Simulation summary

MnGe₂SeTe₂ (P3m1); rVV10 (remark: not the ground state); C11: 71.98 GPa; C12: 29.78 GPa; C13: 17.98 GPa; C33: 41.08 GPa; C44: 0.65 GPa; maximum local spin moment: 4.337 μB